## orthorhombic IrPtRhV in Pmmm, no. 47
r²SCAN results
compression modulus: 289 GPa

## BaLaMg2In2 in P-3m1
r²SCAN results
compression modulus: 35 GPa

## rhombohedral PdS₆Ti₃ in R3̄, no. 148
r²SCAN results
compression modulus: 70 GPa

## LaAuGa in P-6m2
r²SCAN results
compression modulus: 79 GPa